First-principles data

Q: What does HSEsol give for B3AlAsSb3 in R3m (on the lattice of B3AlPSb3)?
A: The DOS within ~0.2 eV of EF is 0.149 states/eV per atom.